Simulation summary

A vacancy on the Zn sublattice (VZn) in ordered Cd0.25Zn0.75O (space group Pmn21) (Wyckoff position 4b at (0.25, 0.34, 0.5)) was studied in r2SCAN with HSE06 band edges, where its (-/2-) level relative to the valence band maximum equals 1.20 eV and its (-/2-) level's depth below the conduction band minimum equals 0.78 eV.
Cl on O's site in La4Al2O9 (space group P21/c) (site 4e at 0.43 0 0.11) was studied in r2SCAN with HSE06 band edges (remark: further charges may be stable), where its number of unpaired electrons in the +1 charge state equals 0.00 and its number of unpaired electrons in the 0 charge state equals 1.
Si on Se's site in CaAg2SiSe4 (space group I222) (in the growth that favours it most) was studied in r2SCAN+rVV10 with HSE06 band edges (remark: further charges may be stable), where its defect formation energy with E_F halfway between the VBM and CBM equals 2.13 eV.
The (001) surface plane of VO(S2O7)(SO4) (space group P-1) (O-terminated, with 2 O beneath) was studied in r2SCAN+rVV10 (remark: The electron affinity lies outside the usual range, so it may be wrong), where its direction-averaged surface stress (tensile positive) equals 0.2 N/m.
Within r2SCAN, the (001) surface of tetragonal Mo2B (space group I4/mcm) (ending in half a plane of B over 2 Mo) is found to have a displacement of surface boron atoms away from the middle of the slab of -0.50 angstrom.
Within DD-RSH-CAM, a Si atom occupying a Te lattice site (SiTe) in rhombohedral germanium telluride (remark: further charges may be stable) is found to have a (0/-) level relative to the valence band maximum of 0.00 eV, a (0/-) level's depth below the conduction band minimum of 0.56 eV, a (-/2-) level relative to the valence band maximum of 0.00 eV and a (-/2-) level's depth below the conduction band minimum of 0.56 eV.
The As–In antisite pair in wurtzite indium arsenide (space group P63mc) (charge: 0) was studied in r2SCAN+rVV10, where its formation energy of a pair of neighbouring anti-site defects equals 2.81 eV.
F on O's site in BaCa(CO3)2 (space group P321) (site 6g at 0.18 0.65 0.18) was studied in r2SCAN with HSE06 band edges, where its zero-phonon energy for electron capture at a centre of charge 0 equals 3.28 eV, its reorganization energy for electron capture by the q = 0 defect equals 2.90 eV, its average phonon energy for electron capture in charge state 0 equals 69 meV, its lower limit on the Huang–Rhys factor for electron capture by a center of charge 0 equals 41.9 and its classical ΔE_b for nonradiative electron capture at charge 0 equals 0.01 eV.
The (010) surface of FeCoB (space group Fmmm) (ending in Fe over 2 B and, on the other side, ending in 2 Co over Fe) was studied in r2SCAN, where its averaged surface energy E_surf equals 2.84 J/m² and its tensile surface stress averaged over both faces and all in-plane directions equals 2.0 N/m.
Within HSE06, a random alloy of CuAl0.375Ga0.625S2 (space group I-42d) is found to have a calculated E_gap with SO coupling of 2.44 eV and a calculated bandgap bowing coefficient b of 0.34 eV.
an YIrGa(001) slab (space group Pnma) (Y-terminated, with Ir beneath) was studied in r2SCAN, where its work function equals 2.93 eV.
Within r2SCAN with HSE06 band edges, a Mn atom occupying a Zn lattice site (MnZn) in RbZn4(BO3)3 (space group P2/c) (4g (0.21, 0.33, 0.56)) is found to have a number of unpaired electrons in the +2 charge state of 3, a number of unpaired electrons in the +1 charge state of 4 and a number of unpaired electrons in the 0 charge state of 5.
Within HSE06, a vacancy on the S sublattice complexed with an interstitial H atom (V(S)–H(i)) in sphalerite (zinc sulfide) is found to have a (3+/+) level relative to the valence band maximum of 0.24 eV, a (3+/+) level's depth below the conduction band minimum of 3.13 eV, a (+/-) level relative to the valence band maximum of 2.54 eV and a (+/-) level's depth below the conduction band minimum of 0.84 eV.
Within r2SCAN+rVV10 with HSE06 band edges, a Li atom occupying a Cd lattice site (LiCd) in Mg2CdSe3 (space group Cc) (remark: further charges may be stable) is found to have a (0/-) level relative to the valence band maximum of 0.80 eV and a (0/-) level's depth below the conduction band minimum of 2.09 eV.
Within DD-RSH-CAM, an interstitial H atom (H(i)) in orthorhombic BiSbSe3 (space group Pnma) (remark: further charges may be stable) is found to have a (+/-) level relative to the valence band maximum of 1.19 eV and a (+/-) level's depth below the conduction band minimum of 0.08 eV.
Within r2SCAN+U, a neutral Mo vacancy in La2Mo2O7 (space group Pnnm) (Mo-rich) is found to have a net moment change of 2 μ_B.
Within r2SCAN, migration of the Ag(Ni)–V(Ni) pair in fcc nickel (space group Fm-3m) is found to have a three-dimensional migration energy of 1.28 eV, a highest saddle-point energy for solute jumps of 0.82 eV, a diffusion activation energy Q of 2.54 eV, a monovacancy formation energy of 1.52 eV and a binding energy of the solute-vacancy pair (positive when bound) of 0.26 eV. Experimentally, Ni (Fm-3m) has an activation energy of diffusion of 2.89 eV (for Ag, at 0.75-0.98 of melting point).
A N atom occupying a Se lattice site (NSe) in CuInZrSe3 (space group Cmcm) (at (0, 0.37, 0.05), Wyckoff 8f) was studied in r2SCAN with HSE06 band edges, where its (0/-) level relative to the valence band maximum equals 0.00 eV and its (0/-) level's depth below the conduction band minimum equals 0.79 eV.
Within r2SCAN, a configurationally random alloy of Co0.254Pt0.746 (space group Fm-3m) is found to have a site-averaged size of the atomic-sphere spin moment on platinum of 0.33 μ_B and a site-averaged size of the atomic-sphere spin moment on cobalt of 2.26 μ_B.
AlTeSe4 (space group P2/m) was studied in r2SCAN+rVV10, where its monolayer thickness t (top to bottom atomic plane) equals 3.19 angstrom, its bulk interlayer spacing equals 6.21 angstrom and its min. interlayer contact length equals 3.50 angstrom.
Within r2SCAN with HSE06 band edges, Sb on Sn's site in CdSnF6 (space group R-3) is found to have a luminescence band width at 300 K for capture of a hole by the defect with charge 0 of 0.85 eV.
A F atom occupying a S lattice site (FS) in ordered Al2CSe0.5S0.5 (space group I-4) was studied in r2SCAN with HSE06 band edges, where its (+/0) level relative to the valence band maximum equals 2.24 eV and its (+/0) level's depth below the conduction band minimum equals 0.04 eV.
Within r2SCAN, a Mg2Ge3O8(100) slab (space group C2/m) (Mg-terminated, with 4 O beneath, from the bulk band edges) is found to have an ionization potential of 5.74 eV.
Within r2SCAN+rVV10, the (100) surface of NH4NaSO4·2H2O (space group P212121) (ending in O (out of NaO) over half a plane of H, Na (out of NaO), O, NH3SO, H2O3, 2 H, 2 H, H2O3, NH3SO, O, NaO, 2 H, NaO and O) is found to have an energy of occupied surface states above the valence band maximum of 0.76 eV and a direction-averaged surface stress (tensile positive) of 0.1 N/m.